At the transition-state theory on HSE06-D3(BJ)//r2SCAN+rVV10 level, imidazole adsorbed on amorphous Al2O3 with 7.2 OH per nm² (1.11 nm² cell) (remark: not checked against measurements; one patch of a glass that a learned potential made; the slab has a lower form) shows an Arrhenius activation energy for molecular desorption (250 °C) of 1.39 eV, a log10 of the molecular desorption rate constant in s⁻¹ at 150 °C of 0.8, a log10 of the molecular desorption rate constant in s⁻¹ at 250 °C of 3.9, a log10 of the molecular desorption rate constant in s⁻¹ at 350 °C of 6.1 and a log10 of the molecular desorption rate constant in s⁻¹ at 450 °C of 7.6.
According to r2SCAN, S at the asymmetric 52.2° grain boundary (3 -4 0)/(2 -11 10) (Σ75) in bcc Mo (lowest arrangement found, 2.69 solute atoms per nm²) has a shortest S–Mo interatomic distance of 2.31 angstrom, a mean Bader charge on solute S of -1.23 e and a ⟨V_Voronoi⟩ of solute S of 13.5 Å3.
At the r2SCAN+rVV10//rev-vdW-DF2 level, the reaction Rh(acac)(CO)2* → Rh(CH3C(O)CHC(CH2)O)(CO)2* + H* on Rh(111) precovered with 10.2 Si per nm² (1.57 nm² cell, acac: acetylacetonate) (remark: the same calculation in rev-vdW-DF2 missed its lab check on clean surfaces' barriers; the slab's lower magnetic state isn't used; it binds differently on the clean surface) shows a ΔETS relative to the clean surface (gas-phase reference for both) of 0.97 eV.
According to ωB97M-V//ωB97X-D3(BJ), bond cleavage in isolated SrO⁻ to give Sr + O⁻ (remark: not checked against measurements) has an E_diss at 0 K of 3.20 eV.